HfTiW₂O₈ (Cm); HSE (remark: doubtful: it includes the strain energy of another functional's geometry); mixing energy relative to HfWO₄ and TiWO₄ in the C2/m structure: 11.29 meV/atom